DFT results

crystal & case & functional & remark & result \\
\hline
CH$_{3}$N(CH$_{2}$)CH$_{3}$/Pt(111) & - & RPBE//rev-vdW-DF2 & the same calculation in rev-vdW-DF2 missed its lab check & formation energy E$_{f}$ with respect to gaseous CH$_{4}$, NH$_{3}$ and H$_{2}$ 3.31 eV \\
BOH/W(110) & - & RPBE//rev-vdW-DF2 & the same calculation in rev-vdW-DF2 missed its lab check & formation energy E$_{f}$ with respect to gaseous BH$_{3}$, H$_{2}$O and H$_{2}$ -2.17 eV \\
Co(CO)2(NO) adsorbed on Co/Si-terminated CoSi(100) & - & r2SCAN+rVV10//rev-vdW-DF2 & the same calculation in rev-vdW-DF2 missed its lab check; some starts fell apart, so it may be short-lived; the slab's lower magnetic state isn't used & formation energy E$_{f}$ with respect to solid cobalt and gaseous CH$_{4}$, H$_{2}$O, NH$_{3}$ and H$_{2}$ 4.89 eV \\
interstitial molecular N$_{2}$ in amorphous In-Ga-Zn-O with In:Ga:Zn of 2:2:1 & E$_{F}$ = E$_{CBM}$, with respect to N$_{2}$(g), site bordering a void, geometry at charge 0: N$_{2}$ molecule, both N atoms without metal bonds & HSE06 (relaxed in HSE06) & a learned potential made the glass; not checked against measurements; without dispersion; one site in one model & energy required to form the defect in charge state 0 1.53 eV \\
CHCHCHCCH adsorbed on Si-terminated CoSi2(111) & - & r2SCAN+rVV10//rev-vdW-DF2 & the same calculation in rev-vdW-DF2 missed its lab check & E$_{form}$ using CH$_{4}$ gas and H$_{2}$ gas as references 5.93 eV \\
interstitial molecular O$_{2}$ in amorphous In-Ga-Zn-O with In:Ga:Zn of 1:4:1 & site next to a void, relaxing at q = 0 to triplet O$_{2}$ with no O–metal bonds, Fermi level at the CBM, referenced to gas-phase O$_{2}$ & HSE06 & a learned potential made the glass; not checked against measurements, and a related check on crystals missed; without dispersion; one site in one model & energy required to form the defect in charge state 0 1.28 eV; energy required to form the defect in charge state -1 0.35 eV; energy required to form the defect in charge state -2 -0.12 eV \\
O-site N dopant in a-InGaZnO$_{4}$ (270 K/ps quench) & O site, originally CN = 4 with r(O–Ga) = 1.83, 1.99 Å and r(O–In) = 2.21, 2.45 Å, E$_{C}$ − E$_{F}$ = 0, w.r.t. ½N$_{2}$ and ½O$_{2}$ & DD-PBE0 & a learned potential made the glass; not checked against measurements, and a related check on crystals missed; one site in one model; may include the glass's own relaxation & energy required to form the defect in charge state +1 6.29 eV; energy required to form the defect in charge state -1 3.32 eV \\
IrH(PF$_{3}$) adsorbed at the (011) face of IrSi with Si termination (axis convention b < a < c) & - & optB88-vdW//rev-vdW-DF2 & the same calculation in rev-vdW-DF2 missed its lab check & formation energy taking Ir(s), HF(g), PH$_{3}$(g) and H$_{2}$(g) as the reference states -3.25 eV \\
PH$_{2}$/Ru(0001) & - & optB88-vdW//rev-vdW-DF2 & the same calculation in rev-vdW-DF2 missed its lab check & E$_{form}$ using PH$_{3}$ gas and H$_{2}$ gas as references -2.03 eV \\
interstitial Cl in amorphous In-Ga-Zn-O with an In:Ga:Zn atomic ratio of 5:1:6 & at a site where it rests at charge -1 as a chloride ion, with Cl bonded to Zn at 2.44 Å, Zn at 2.49 Å, In at 2.63 Å, In at 2.68 Å, Fermi level at the conduction band minimum, against ½Cl2 & HSE06 & a learned potential made the glass; not checked against measurements; one site in one model & energy required to form the defect in charge state -1 0.35 eV \\
substitutional F on the O site in amorphous In-Zn-O (In:Zn = 1:1) & mean over sites, Fermi level at the conduction band minimum, against ½F$_{2}$ and ½O$_{2}$ & HSE06 (relaxed in HSE06) & a learned potential made the glass; not checked against measurements; some sites trap no further electrons & energy required to form the defect in charge state +1 -1.33 eV \\
Si(CH$_{3}$)(N(C(CH$_{3}$)(NCH$_{3}$))(CH$_{3}$)) adsorbed on the (111) surface of iridium & - & r2SCAN+rVV10//rev-vdW-DF2 & the same calculation in rev-vdW-DF2 missed its lab check & formation energy relative to CH$_{4}$(g), NH$_{3}$(g), SiH$_{4}$(g) and H$_{2}$(g) 1.03 eV \\
Ti(cyclo[CCHCHCHCH])Cl3 adsorbed on Si-terminated C49-TiSi2(021) (axes a < c < b) & - & r2SCAN+rVV10//rev-vdW-DF2 & the same calculation in rev-vdW-DF2 missed its lab check & formation energy taking Ti(s), CH$_{4}$(g), HCl(g) and H$_{2}$(g) as the reference states 0.62 eV \\
interstitial O in amorphous In-Ga-Zn-O with an In:Ga:Zn atomic ratio of 1:1:2 & at a site where it rests at charge 0 as a peroxide ion, with O bonded to Ga at 2.14 Å, Zn at 2.16 Å, In at 2.22 Å, and O bonded to Ga at 1.91 Å, Zn at 2.10 Å, Zn at 2.11 Å, Fermi level at the conduction band minimum, against ½O2 & HISS & a learned potential made the glass; not checked against measurements, and a related check on crystals missed; one site in one model & energy required to form the defect in charge state 0 1.23 eV; energy required to form the defect in charge state -2 -1.46 eV \\
SiN/Rh(111) & - & RPBE//rev-vdW-DF2 & the same calculation in rev-vdW-DF2 missed its lab check & formation energy E$_{f}$ with respect to gaseous NH$_{3}$, SiH$_{4}$ and H$_{2}$ 0.19 eV \\
CHNCH adsorbate on the Al/Co-terminated CoAl(110) facet & - & rev-vdW-DF2 & this method missed its lab check & formation energy E$_{f}$ with respect to gaseous CH$_{4}$, NH$_{3}$ and H$_{2}$ 3.10 eV \\
CH2CCHC(CH2)O adsorbed on Sc/Si-terminated ScSi(010) (axes c < a < b) & - & optB88-vdW//rev-vdW-DF2 & the same calculation in rev-vdW-DF2 missed its lab check & formation energy E$_{f}$ with respect to gaseous CH$_{4}$, H$_{2}$O and H$_{2}$ 3.75 eV \\
MoH2(cyclo[CCHCHCHCH])Cp adsorbed on Si-terminated tetragonal MoSi2(112) & - & RPBE//rev-vdW-DF2 & the same calculation in rev-vdW-DF2 missed its lab check & formation energy relative to Mo(s), CH$_{4}$(g) and H$_{2}$(g) 12.87 eV \\
MoHOCl$_{2}$/Mo(110) & - & RPBE//rev-vdW-DF2 & the same calculation in rev-vdW-DF2 missed its lab check; a pose with a barely broken bond is lower; some starts fell apart, so it may be short-lived & formation energy taking Mo(s), HCl(g), H$_{2}$O(g) and H$_{2}$(g) as the reference states -3.02 eV \\
substitutional N on the O site in amorphous In-Ga-O (In:Ga = 1:1) & at an O site originally bonded to Ga at 1.82 Å, In at 2.03 Å, Ga at 2.11 Å, Fermi level at the conduction band minimum, against ½N2 and ½O2 & HISS & a learned potential made the glass; not checked against measurements, and a related check on crystals missed; one site in one model & energy required to form the defect in charge state +1 5.71 eV \\
Ta(CH$_{3}$)(NH$_{2}$)Cl$_{2}$(ads) on nitrogen-terminated ε-TaN(10$\bar{1}$1) & - & rev-vdW-DF2 & this method missed its lab check; some starts fell apart, so it may be short-lived & formation energy E$_{f}$ with respect to solid tantalum and gaseous CH$_{4}$, HCl, NH$_{3}$ and H$_{2}$ -5.15 eV \\
near-interfacial O_i defect in an a-Al$_{2}$O$_{3}$/a-InGaZn$_{4}$O$_{7}$ stack & 1.4 Å into the amorphous Al2O3 from interface 2, bonded to 2 Al + 1 In at charge +1, bonded to 2 Al + 1 In at charge -2, Fermi level at the VBM of amorphous InGaZn4O7, against O2 molecules & HSE06 & one site in one model; the defect moves or rebonds away from this site; not checked against measurements & formation energy of the +1 charge state 0.39 eV; formation energy of the 0 charge state 1.24 eV \\
chain-C6 adsorbed on Al/Rh-terminated RhAl(110) & chain-C6: a chain of bare carbon atoms & rev-vdW-DF2 & this method missed its lab check & E$_{form}$ using CH$_{4}$ gas and H$_{2}$ gas as references 11.44 eV \\
nitrogen substituting for oxygen in amorphous indium gallium zinc oxide (In:Ga:Zn = 2:1:3) & mean over sites, Fermi level at the conduction band minimum, against ½N$_{2}$ and ½O$_{2}$ & HISS & a learned potential made the glass; not checked against measurements, and a related check on crystals missed; a single hole may be bound too weakly & energy required to form the defect in charge state 0 4.82 eV \\